1. AlCu₂Ti₃ [P4/mmm], neutral titanium-on-aluminum antisite (TiAl), supercell of 24 atoms: r2SCAN meta-GGA near-Fermi-level density of states (DOS, window half-width ≈ 0.4 eV) 1.079 states/eV per atom
2. Al₄Ti [I4/m]: DFT (PBEsol) near-Fermi-level density of states (DOS, window half-width ≈ 0.4 eV) 0.633 states/eV per atom
3. Co₄IrRu₂Ti [C2/m]: HISS near-Fermi-level density of states (DOS, window half-width ≈ 0.4 eV) 0.619 states/eV per atom
4. Cu₃AuCa₂Ge₄ [P-4m2], neutral gold-on-germanium antisite (AuGe) (site 1 of 3), supercell of 30 atoms: EV93 near-Fermi-level density of states (DOS, window half-width ≈ 0.4 eV) 0.389 states/eV per atom
5. GaInHf₄N₂ [P-6m2], sulfur-on-nitrogen substitution (SN), sublattice concentration 1/8: HSE06 hybrid DFT near-Fermi-level density of states (DOS, window half-width ≈ 0.4 eV) 0.281 states/eV per atom
6. LaZrGe [P4/nmm], neutral Ge vacancy, 24-atom cell: HSE06 hybrid DFT near-Fermi-level density of states (DOS, window half-width ≈ 0.4 eV) 0.908 states/eV per atom
7. PdTiMg [P4/nmm], neutral magnesium vacancy (VMg), supercell of 54 atoms: AM05 near-Fermi-level density of states (DOS, window half-width ≈ 0.4 eV) 0.598 states/eV per atom
8. AuCo₂Sc₅ [Fmmm], neutral gold-on-scandium antisite (AuSc) (site 3 of 3), supercell of 32 atoms: HISS near-Fermi-level density of states (DOS, window half-width ≈ 0.4 eV) 0.549 states/eV per atom
9. Ir₇Ta [Fm-3m], neutral hydrogen at an interstitial site (Hᵢ), supercell of 32 atoms: HISS near-Fermi-level density of states (DOS, window half-width ≈ 0.4 eV) 0.494 states/eV per atom
10. TaW4S9Te [R3m], neutral Te-on-W antisite (site 1 of 4), 45-atom cell: r2SCAN+rVV10 near-Fermi-level density of states (DOS, window half-width ≈ 0.4 eV) 0.200 states/eV per atom
11. GaAg₃Au₁₂ [P4/mmm]: OFR2 near-Fermi-level density of states (DOS, window half-width ≈ 0.4 eV) 0.318 states/eV per atom
12. Ti₃Se [Pm-3n]: HSE06 hybrid DFT near-Fermi-level density of states (DOS, window half-width ≈ 0.4 eV) 1.001 states/eV per atom
13. Ag₃BaSb₂ [P-1], neutral nitrogen at an interstitial site (Nᵢ), supercell of 24 atoms: r2SCAN meta-GGA near-Fermi-level density of states (DOS, window half-width ≈ 0.4 eV) 0.214 states/eV per atom
14. Zr₅Ge₃ [P6₃/mcm], antimony-on-germanium substitution (SbGe), sublattice concentration 1/12: BEEF-vdW near-Fermi-level density of states (DOS, window half-width ≈ 0.4 eV) 0.588 states/eV per atom
15. IrNi₃La₂Ge₄ [P4mm], neutral nickel vacancy (VNi) (4-fold site), supercell of 30 atoms: HSE06 hybrid DFT near-Fermi-level density of states (DOS, window half-width ≈ 0.4 eV) 0.445 states/eV per atom
16. CoZr₃Hf₃Sb₂ [P-62m], scandium-on-hafnium substitution (ScHf), 16.7% Sc doping: SCAN+rVV10 near-Fermi-level density of states (DOS, window half-width ≈ 0.4 eV) 0.846 states/eV per atom
17. Ir₃Nb [Pm-3m]: HISS near-Fermi-level density of states (DOS, window half-width ≈ 0.4 eV) 0.219 states/eV per atom
18. Si2CGe [Cm]: GFN1-xTB (tight binding) near-Fermi-level density of states (DOS, window half-width ≈ 0.4 eV) 0.120 states/eV per atom
19. HfMgAs₂ [R3m], bismuth-on-arsenic substitution (BiAs) (site 1 of 2), sublattice concentration 1/32: DFT (PBEsol) near-Fermi-level density of states (DOS, window half-width ≈ 0.4 eV) 0.267 states/eV per atom
20. ZrHf₂C₂N [P3m1], molybdenum-on-hafnium substitution (MoHf) (next to 3 C and 3 N), sublattice concentration 1/8: DFT-LDA near-Fermi-level density of states (DOS, window half-width ≈ 0.4 eV) 0.258 states/eV per atom
21. ZrNbGe2Sb2 [P4mm], neutral Zr vacancy, 24-atom cell: optB88-vdW near-Fermi-level density of states (DOS, window half-width ≈ 0.4 eV) 0.378 states/eV per atom
22. Au₅Ba₂SbAs₂ [P-4m2]: DFT (PBEsol) (remark: doubtful) near-Fermi-level density of states (DOS, window half-width ≈ 0.4 eV) 0.328 states/eV per atom
23. Zr₅C₃N₂ [C2/m]: HSEsol near-Fermi-level density of states (DOS, window half-width ≈ 0.4 eV) 0.192 states/eV per atom
24. SnWS₄ [Cm], iron-on-tungsten substitution (FeW), sublattice concentration 1/6: r2SCAN+rVV10 near-Fermi-level density of states (DOS, window half-width ≈ 0.4 eV) 0.288 states/eV per atom, DOS spin polarization near EF 0.72 %, net spin magnetization integrated over the cell 0.366 Bohr magnetons, largest atomic spin magnetic moment 1.906 Bohr magnetons
25. Cu₂CaBaSi₂ [P-3m1], bismuth-on-silicon substitution (BiSi), sublattice concentration 1/8: r2SCAN meta-GGA (remark: doubtful) near-Fermi-level density of states (DOS, window half-width ≈ 0.4 eV) 0.510 states/eV per atom
26. Pt₃SnSSe₇ [P3m1], neutral selenium vacancy (VSe) (site 5 of 7), supercell of 48 atoms: rVV10 near-Fermi-level density of states (DOS, window half-width ≈ 0.4 eV) 0.284 states/eV per atom
27. TaS₂ [R-3m]: optB88-vdW near-Fermi-level density of states (DOS, window half-width ≈ 0.4 eV) 0.483 states/eV per atom
28. SnWS₂Te₂ [P1], selenium-on-sulfur substitution (SeS) (site 1 of 4), sublattice concentration 1/8: r2SCAN meta-GGA near-Fermi-level density of states (DOS, window half-width ≈ 0.4 eV) 0.303 states/eV per atom
29. Hf5CuSb3 [P63/mcm], Bi substituting for Sb, 1 in 12: HSE06 hybrid DFT near-Fermi-level density of states (DOS, window half-width ≈ 0.4 eV) 0.428 states/eV per atom
30. Zn₈Sc₃Y [P3m1], neutral scandium vacancy (VSc) (next to 1 Sc, 3 Y and 12 Zn), supercell of 36 atoms: r2SCAN meta-GGA near-Fermi-level density of states (DOS, window half-width ≈ 0.4 eV) 0.659 states/eV per atom
31. Sc₆O₅ [C2/m]: HSE06 hybrid DFT near-Fermi-level density of states (DOS, window half-width ≈ 0.4 eV) 0.394 states/eV per atom
32. AgPt₃La₄ [Pmm2], zinc-on-silver substitution (ZnAg), sublattice concentration 1/4: r2SCAN meta-GGA near-Fermi-level density of states (DOS, window half-width ≈ 0.4 eV) 0.773 states/eV per atom